| crystal | space group | case | functional | remark | result |
|---|---|---|---|---|---|
| an extra La atom in borosilicate glass with four B to 15 Si | - | Fermi level at mid-gap | PBEsol on r2SCAN geometries | not checked against measurements; the glass is a bond-switching model | most stable charge state 1 e |
| TS for inward diffusion of H at W(100) | - | H areal density 1.2 nm⁻², path endpoints: lowest-energy sites on the surface and up to 2.15 Å below it | rev-vdW-DF2 | - | height of H relative to the top atomic plane of the clean surface -1.13 Å; shortest H–W distance 1.78 Å; QTAIM charge of H -0.50 e |
| amorphous SiBCN with 8 at.% H (Si₂₈B₂₄N₅₄C₈H₁₀ model) | - | one Xe atom, guest in the most stable position of one cell, its centre 3 Å from the nearest atom of the empty glass, nearest guest–host pair Xe–H at 3.03 Å | r2SCAN on r2SCAN+rVV10 geometries | not checked against measurements; the glass is a bond-switching model | solution energy E_sol (gas-phase reference, negative = bound) 0.22 eV |
| *CH₃NC(CH₃)NC → *CH₂NC(CH₃)NC + *H over Co(0001) | - | - | rev-vdW-DF2 | this method missed its lab check | transition-state energy relative to the adsorbed reactant 0.74 eV |
| hydroxylated (-111) face of monoclinic-phase ZrO₂ with bridge-bonded OH at an areal density of 4.5 nm⁻² | - | band of the bend of OH bonded to Hf and two Zr (the higher in wavenumber of 2 such; one mode per cell) at the reacting site after the step O-HfCl3* + H2O → O-HfCl2(OH)* + HCl (earlier: HfCl4 binds at O-H and loses Cl as HCl), slab model with a cell area of 1.3 nm² | DFT-PBEsol | not checked against measurements; the product may have lower forms | infrared band strength per cell for out-of-plane polarisation 48 km/mol |
| reaction NiCp(NO)(g) + 5 O2(g) → Ni(s) + 5 CO2(g) + 3/2 H2(g) + 1/2 N2(g) + H2O(g) | - | - | ωB97M-V with measured sublimation enthalpies | this method missed its lab check | heat of reaction at 298 K (ΔH) -25.21 eV |
| theta-aluminum oxide | - | pair made of a Si atom occupying an Al lattice site and a Si atom occupying an Al lattice site, q = +1, S = 1/2, at the Al site with 4 O neighbors (avg. 1.77 Å) and the Al site with 4 O neighbors (avg. 1.77 Å), approximately Cs symmetry | DD-PBE0 on HSE06 geometries | this charge is never the stable one | sum of Al atomic spin populations 0.04 electrons; sum of O atomic spin populations 0.41 electrons; sum of Si atomic spin populations 0.54 electrons |
| pristine (001) facet of C54-type TiSi₂ | - | Cl atom (bonded to Mo) of intact adsorbed MoCl5, coverage = 0.64/nm2 | PBEsol ΔSCF on r2SCAN+rVV10 geometries | its lab check passed, but had no case like this; the thin slab distorts; the surface is metastable, as it has a lower form; at best metastable, as a reacted form is lower; a charge-transfer final state, so the main line may lie higher | EB(Cl 2p3/2) (EF = 0, calibrated to one experimental line) 197.23 eV |
| reaction Rh(MeCp)(chd)* + O* → Rh(MeCp)* + cyclo[CH(O)CHCH2CH2CHCH]* on Rh(100) | - | chd: 1,3-cyclohexadiene | harmonic transition-state theory on RPBE//rev-vdW-DF2 | an adsorbed state has a lower form, perhaps behind a barrier; the path may rise further; only an estimate, as no saddle converged | log10 of the forward rate constant in s⁻¹ at 200 °C, per site at unit coverages 1.4; log10 of the forward rate constant in s⁻¹ at 300 °C, per site at unit coverages 3.1; log10 of the forward rate constant in s⁻¹ at 400 °C, per site at unit coverages 4.4 |
| wurtzite aluminum nitride | P6₃mc | Re atom occupying an Al lattice site, charge +2, spin 1, about C3v symmetry, nucleus: Al with 4 N at 1.86 to 1.95 Å, 3.19 Å from the atom with the most spin, mean of 6 alike | PBEsol on HSE06 geometries | the isotropic part lacks core polarization | isotropic ²⁷Al HFCC 10.8 MHz; b(²⁷Al) = (A∥ − A_iso)/2 1.29 MHz |
| amorphous In-Ga-Zn oxide (In:Ga:Zn = 4:1:1) | - | In atom (bonded to 6 O; to 5 O without the defect; 3.60 Å from the defect) at interstitial H (charge -1; as H on metal; nearest metals Zn at 1.7 Å, In at 1.9 Å, In at 3.1 Å, Zn at 3.2 Å and In at 3.2 Å) | LAK on r2SCAN geometries | such values missed their lab check, which had only other elements; a learned potential made the glass; usually not the lowest form at this charge | QCC C_Q for In-115 -196 MHz |
| MoN(PF₃)₃* → Mo(PF₃)₃* + N* on the Mo/N-terminated β-Mo₂N(001) surface | - | - | harmonic transition-state theory on RPBE//rev-vdW-DF2 | the program warned about an electronic state | base-10 logarithm of the forward reaction rate constant in s⁻¹ at 200 °C 13.0; base-10 logarithm of the forward reaction rate constant in s⁻¹ at 300 °C 13.1; base-10 logarithm of the forward reaction rate constant in s⁻¹ at 400 °C 13.1 |
| 5-layer stack of InSe in AbbA CaaC BccB CaaC AbbA stacking | - | stacking sequence read from the bottom up, capital letters denote anions | r2SCAN+rVV10 | not checked against measurements | change in average atomic-site electrostatic potential from layer 4 to layer 5 (numbered from the bottom up) -15.4 mV; interlayer electron transfer from layer 4 up to layer 5 0.42 ×10¹² cm⁻² |
| H-covered Ge(001)-2×1 | - | reaction SnCl2(g) + H* → SnHCl2* (insertion in a surface bond) at a surface Ge atom, 2.56 nm² simulation cell | transition-state theory on RPBE//r2SCAN+rVV10 | not checked against measurements; a lower path may exist | log10(rate/s⁻¹) per free site from the gas at 1 Torr, 300 °C -11.9; log10(rate/s⁻¹) per free site from the gas at 1 Torr, 400 °C -9.9; log10(rate/s⁻¹) per free site from the gas at 1 Torr, 500 °C -8.4 |
| (Mg, Ti) co-doped layered hexagonal GaN with 16.7% Mg and 16.7% Ti on the cation sites, layers held flat | - | lattice-matched in plane to wurtzite (0001), biaxially strained by 0%, one SQS supercell (Ga₃₂Mg₈Ti₈N₄₈) | HSE06 on r2SCAN+rVV10 geometries | not checked against measurements | energy difference from the wurtzite film, E − E_film(wurtzite) 382.1 meV per formula unit |
| α-AlF3(01-12) at its sixfold site | - | reaction Al* + 3 F* + 2 NH3(g) → Al vacancy + AlF3(NH3)2(g) at a top Al atom (originally bonded to 6 F), 1.92 nm² cell | ωB97M-V//r2SCAN+rVV10 | not checked against measurements | total reaction energy per atom removed 2.81 eV |
| SiHCl₃(ads) → SiCl₃(ads) + H(ads) on TaSi₂(10-12) (Si termination, Br precoverage 7.9 nm⁻²) | - | periodic surface cell of 1.53 square nanometres | harmonic transition-state theory on optB88-vdW//rev-vdW-DF2 | the same calculation in rev-vdW-DF2 missed its lab check on clean surfaces' barriers; the layer has a lower arrangement that the search missed; the barrier may be too high, as the path starts above the reactants' lowest state; the surface itself rearranges; the layer rearranges into a higher form than its reference, and a lower one may exist; may include a further rebuilding of the surface; may be too fast, as any rise to the separated fragments isn't counted | log10(sr) at 300 °C, with sr the reactive sticking coefficient without blocking by the layer -18.0 |
| surface reaction SiH₃Cl(ads) → SiH₂Cl(ads) + H(ads) on Ni/Si-terminated NiSi(111) initially covered with CH₂CHCH₂ at 1.7 per nm² | - | periodic surface cell of 1.16 square nanometres | rev-vdW-DF2 | not checked against measurements | ΔrE for separately adsorbed species -1.11 eV |
| reaction AlH3(N(CH3)3)* → AlH3* + N(CH3)3* on Al-terminated RuAl(100) precovered with 1.9 dmbd per nm² | - | 1.61 nm² cell, dmbd: 2,3-dimethylbutadiene | optB88-vdW//rev-vdW-DF2 | the same calculation in rev-vdW-DF2 missed its lab check on clean surfaces' barriers; only an estimate, as no saddle converged; the clean surface's cell may differ in width | transition-state energy relative to that on the clean surface, both referenced to the gas phase 0.29 eV |
| amorphous In-Ga mixed oxide with a molar In-to-Ga ratio of 1:5 | - | Ga atom (bonded to 4 O; 3.30 Å from the defect) at interstitial H (charge +1; as a hydroxyl; nearest metals Ga at 2.4 Å, Ga at 2.6 Å, Ga at 2.9 Å, Ga at 2.9 Å and In at 3.1 Å) | DFT-r2SCAN | such values missed their lab check; a learned potential made the glass; includes a lasting rearrangement of the glass | gallium-71 quadrupolar coupling C_Q 33.1 MHz; EFG asymmetry parameter η 0.36 |
| the second transition state in the aqueous cleavage of the Ti-O bond of Ti(OH)2F-OTi(OH)3 (a cluster model of TiO2) by H3PO4 | - | 3 further explicit waters, etchant at 1 mol/L, a path on which the metal first binds the new group; at this point: 2 H transfers | ωB97M-V/SMD//B3LYP-D4 | - | WBI of the Ti–O bond to the leaving group 0.44; IAO-derived charge of the titanium center 1.43 e; IAO charge q(O) of the leaving atom -0.76 e |
| amorphous In-Zn oxide (In:Zn = 1:1) | - | Zn atom (bonded to 4 O; 2.86 Å from the defect) at interstitial H (charge +1; as a hydroxyl; nearest metals Zn at 2.5 Å, Zn at 2.5 Å, In at 2.6 Å, Zn at 2.9 Å and Zn at 2.9 Å) | HSE06 on r2SCAN geometries | such values missed their lab check; a learned potential made the glass | ⁶⁷Zn quadrupole coupling C_Q (eQV_zz/h) 27.2 MHz |
| interstitial H in amorphous In-Ga oxide (In:Ga = 1:2) | - | Fermi level at the conduction band minimum, against ½H2 | HISS | a learned potential made the glass; the activation energy is too high, to judge by measurements | sample-to-sample standard deviation of the sum of the lowest formation energy and the long-range migration barrier, charge state +1 0.09 eV |
| SiH4 adsorbed on Si-terminated Mo3Si(110) precovered with 5.9 I per nm² | - | 1.35 nm² cell | optB88-vdW//rev-vdW-DF2 | a rough estimate, and no saddle | energy for the molecule to squeeze through the adlayer, with the gas-phase molecule as zero 1.06 eV |